DFT results

Pbcn HfO2 (111) slab in vacuum (8 cation layers), clean slab, indexed to a 4.9 × 5.7 × 5.2 Å bulk cell
functional: one-shot HSE06 on r2SCAN+rVV10 orbitals and geometries
remark: not checked against measurements; the k-mesh can miss a band edge
ionisation energy (mean of both faces): 7.79 eV
electron affinity (mean of both faces): 2.05 eV
calculated band gap (counting any surface states): 5.7 eV

a free-standing (111) film of 4 cation layers cut from monoclinic (P21/c) Hf0.5Zr0.5O2, Hf and Zr in alternate planes, bare
functional: r2SCAN+rVV10
remark: not checked against measurements; the k-mesh can miss a band edge
ionisation energy (mean of both faces): 7.12 eV
electron affinity (mean of both faces): 2.77 eV
calculated band gap (counting any surface states): 4.3 eV

substrate-free ZrO2 film 2 cation layers thick, cut parallel to the (001) plane of the tetragonal P42/nmc crystal, each surface loses 2 O per 26 Å² cell and gains 2 F per O lost, hkl referred to a 3.6 × 3.6 × 5.2 Å cell
functional: HSE06 on r2SCAN+rVV10 geometries
remark: not checked against measurements; the film left that phase as it relaxed, and what it became depends on the search; the k-mesh can miss a band edge
ionisation energy (mean of both faces): 8.94 eV
electron affinity (mean of both faces): 3.00 eV
calculated band gap (counting any surface states): 5.9 eV

free-standing (100) film of 5 cation layers cut from body-centred tetragonal (P42/mnm) AlN, clean slab, indexed to a 5.3 × 5.3 × 3.1 Å bulk cell
functional: one-shot HSE06 on r2SCAN+rVV10 orbitals and geometries
remark: this method missed its lab check; the k-mesh can miss a band edge
ionisation energy (from the bulk band edge, mean of both faces): 6.79 eV

a free-standing (100) film of 6 cation layers cut from rutile (P42/mnm) TiO2, 2×2 cell, with 1 H2O taken up on each face per 54 Å² cell
functional: r2SCAN+rVV10
remark: the same calculation in HSE06 missed its lab check; sensitive to the arrangement of H; the k-mesh can miss a band edge
ionisation energy (from the bulk band edge, mean of both faces): 7.39 eV

free-standing (0001) film of 10 cation layers cut from layered hexagonal (P63/mmc) GaN, clean slab, indexed to a 3.3 × 3.3 × 4.7 Å bulk cell
functional: r2SCAN+rVV10
remark: the same calculation in HSE06 missed its lab check; the k-mesh can miss a band edge
ionisation energy (from the bulk band edge, mean of both faces): 5.01 eV

unsupported (001) nanosheet of 6 cation layers taken from the θ polymorph of Al2O3 (C2/m), indexed with a = 11.8 Å, b = 2.9 Å, c = 5.6 Å, (2×1) slab, each surface with 5 adsorbed H2O per 34 Å²
functional: one-shot HSE06 on r2SCAN+rVV10 orbitals and geometries
remark: this method missed its lab check; some molecules are loosely bound and turn easily; sensitive to the arrangement of H; the k-mesh can miss a band edge
ionisation energy (from the bulk band edge, mean of both faces): 7.28 eV

unsupported (100) nanosheet comprising 6 cationic layers of orthorhombic Pca21-ZrO2, polar axis c, 1×2 cell, bare, doped with 1 Ge for Zr per 51 Å² cell, dopants in the second cation layer
functional: r2SCAN+rVV10
remark: not checked against measurements; includes the doped film's leaving its phase; the k-mesh can miss a band edge
ionisation energy (face near the dopants): 7.58 eV
ionisation energy (far face): 7.63 eV
electron affinity (face near the dopants): 3.65 eV
electron affinity (far face): 3.69 eV
calculated band gap (counting any surface states): 3.9 eV